Simulation summary

ordered Zr0.5Hf0.5O2 (space group #123) by DFT (PBE) → formation enthalpy -3.36 eV/atom
S5SbTa (space group #107) by DFT (PBEsol) (remark: doubtful: it includes the strain energy of another functional's geometry) → formation enthalpy -0.15 eV/atom